According to rev-vdW-DF2, CH₂C(O)CHC(CH₂)O adsorbed on the Ru (0001) facet (remark: this method missed its lab check) has a formation energy referenced to gas-phase CH₄, H₂O and H₂ of 3.64 eV. According to rev-vdW-DF2, dissociation of adsorbed NHNH into 2 adsorbed NH on Rh(111) (remark: not checked against measurements) has a ΔE_rxn (species adsorbed separately) of -1.73 eV. According to DD-r²SCAN, the Hᵢ–N_O pair in alpha-quartz SiO₂ (most stable geometry for each charge state) (remark: not checked against measurements) has a relaxation volume in charge state 0 of 5.2 Å^3, a formation energy sensitivity to equibiaxial tensile strain in the (001) plane for the defect with charge 0, ∂E_form/∂ε of -27 meV/%, a strain sensitivity of the defect formation energy under [100] uniaxial tensile stress, signed minimum over orientations (q = 0) of -22 meV/% and a maximum ∂E_form/∂ε over orientations, uniaxial tension along [100] with lateral relaxation, charge state 0 of -4 meV/%. According to ωB97M-V/SMD//B3LYP-D4, Si–O bond cleavage in SiF₃-OSi(OH)₃ (a cluster model of SiO₂) by NH₂O⁻ in aqueous solution (3 extra explicit H2O, [etchant] = 1 M, associative pathway) (remark: this method missed its lab check; the change with temperature is unreliable) has a Gibbs free energy barrier at 80 °C (largest rise from the reactants or any preceding minimum, including off-path minima) of 54.9 kJ/mol and a log10 of the reaction rate per bond in 1/s from the Eyring equation at 80 °C with 1 M etchant of 4.8. At the r²SCAN+rVV10 level, an inhibitor layer of benzotriazole (bound by benzotriazole → C6H5N3*) on clean W(110) surface (supercell area of 1.48 nm²) (remark: this method missed its lab check on layers' densities and losses; sensitive to the site) shows a reaction energy per additional molecule on increasing the coverage from 0 to 0.7 nm⁻² of -6.11 eV, a reaction energy per additional molecule on increasing the coverage from 0.7 to 1.3 nm⁻² of -6.31 eV, a reaction energy per additional molecule on increasing the coverage from 1.3 to 2 nm⁻² of -4.88 eV and a reaction energy per additional molecule on increasing the coverage from 2 to 2.7 nm⁻² of -2.60 eV. At the rev-vdW-DF2 level, a vacancy of Mo beside O on S's site in free-standing monolayer 2H-MoS2 (remark: such values missed their lab check) shows a (1-/2-) thermodynamic transition level above the valence band edge of 1.84 eV, a (1-/2-) thermodynamic transition level below the conduction band edge of -0.11 eV and an absolute (-1/-2) transition level (vacuum level = 0) of -4.32 eV. At the PBEsol + defect scattering theory level, off-center C on Si's site in PdSi in Pnma (remark: not checked against measurements) shows an orientationally averaged specific residual resistivity (dilute limit) of 26.0 μΩ cm per at.%. At the PBE0-D3(BJ)//ωB97X-D3(BJ) level, the gas-phase abstraction Pt(CH3)2(cod) + OH → Pt(cyclo[CH2CH2CHCHCH2CHCHCH])(CH3)2 + H2O (cod: 1,5-cyclooctadiene) (remark: the same calculation in ωB97M-V missed its lab check on activation energies) shows an activation enthalpy at 298 K relative to the separated reactants on the doublet surface of -30.4 kJ/mol.